Within rev-vdW-DF2, AlCpCl adsorbed on Al/Ni-terminated NiAl(110) is found to have a d(Al_ads–Ni_surf), shortest of 2.41 Å, a shortest adsorbate-surface Al-Al bond length of 2.84 Å, a d(Cl_ads–Al_surf), shortest of 2.53 Å, a longest carbon-carbon bond length in the adsorbate of 1.46 Å, a longest Al-C bond length in the adsorbate of 2.20 Å and a d_Al–Cl of the adsorbed species of 2.29 Å.